- B2 nickel monoaluminide, under biaxial strain of +1.6% in the (110) plane: PBEsol lowest optical phonon at the zone centre (negative if imaginary) 272.1 cm⁻¹
- 2H-tungsten diselenide (P6₃/mmc), under biaxial strain of +1.2% in the (0001) plane: GFN1-xTB (tight binding) lowest optical phonon at the zone centre (negative if imaginary) 22.05 cm⁻¹